DFT results

Q: What does r²SCAN give for O diffusion within the Σ5 symmetric tilt grain boundary with (210) boundary plane and [001] tilt axis in fcc Cu (remark: this method missed its lab check)?
A: The energy of the substitutional O above the most stable state of O there is 0.25 eV and the energy of the interstitial O above the most stable state of O there is 0.00 eV.